{"compound": "Mg4Rh2PtAu", "space_group": "R-3m", "method": "LAK", "N(E) within ~0.4 eV of EF [states/eV per atom]": 0.229}
{"compound": "Y2Pt6P", "space_group": "No. 12", "method": "revTPSS", "N(E) within ~0.4 eV of EF [states/eV per atom]": 0.377}
{"compound": "Pd4GeSe8", "space_group": "No. 166", "system": "neutral interstitial hydrogen, supercell size: 26 atoms, reference: pure elements", "method": "PET-OMat-S (machine-learned potential)", "formation energy [eV]": 0.35}
{"compound": "CuInSn", "space_group": "No. 166", "method": "r2SCAN meta-GGA", "a [Å]": 4.493, "c [Å]": 22.00}